Computed values

compound; system; functional; remark; ¹⁷O quadrupolar coupling constant C_Q [MHz]
glassy InGaZnO4; "O atom (bonded to 1 In, 2 Ga and 1 Zn; 2.63 Å from the defect) at an O vacancy (charge 0; the missing O was bonded to 2 In and 1 Ga; nearest metals In at 1.4 Å, Ga at 1.7 Å, In at 2.2 Å, Ga at 3.7 Å and Ga at 3.7 Å)"; LAK on r2SCAN geometries; "such values missed their lab check; a learned potential made the glass"; -3.93